First-principles data

At the PBEsol ΔSCF on r2SCAN+rVV10 geometries level, a surface Zn atom (bonded to 3 O, and to F of the adsorbate; 1.0 Å below the adsorbate-free surface's top heavy atom; Zn-O 1.86 to 1.96 Å, Zn-adsorbate F 2.01 Å; one of 3 alike) beside the adsorbed product of the step WF5* → WF4* + F* (earlier: WF6 dissociates at its bond to F) on bare wurtzite ZnO(10-10) surface (adsorption density 0.75 nm⁻²) (remark: its lab check passed, but had no case like this; the product may have lower forms) shows a XPS chemical shift of Zn 2p3/2 from the substrate component of 0.16 eV.